First-principles data

Q: What does DFT-PBE give for cubic ordered HgTe0.25Se0.75 [P-43m, cubic] (remark: doubtful: it includes the strain energy of another functional's geometry)?
A: The enthalpy of mixing ΔH_mix from the F-43m end members HgTe and HgSe is 7.730 meV atom⁻¹.

Q: What does DFT (LDA) give for substitutional arsenic on the tin site in tetragonal ordered Sn0.25Si0.75 [P-4m2, tetragonal] (substituted fraction x = 1/8) (remark: doubtful: it includes the strain energy of another functional's geometry)?
A: The ΔE_sub is 0.13 eV.

Q: What does WC give for orthorhombic W2Ta2C3N [Fmm2, orthorhombic]?
A: The formation enthalpy is -0.59 eV/atom.

Task: estimate the DFT-PBE result for substitutional tin on the indium site in orthorhombic InScYN3 [Imm2, orthorhombic] (substituted fraction x = 1/9).
Answer: ΔE_sub 0.84 eV